DFT results

Formula & Case & Method & Remark & Apparent activation energy relative to the separated neutral site and gas-phase H2 [eV] \\
\hline
regular Hf-O bond near the interface of HfO2-covered GaN(0001) & 1.4 Å into the amorphous HfO2 from interface 1, the Ga face, (0001), of GaN against HfO2, total charge 0, reaction: among the atoms of Hf-O + H2, a step that breaks H-H and forms O-H, Hf-H and Hf-H & RPBE & one path at one site in one model; a more direct path may be much lower; not checked against measurements & 2.54 \\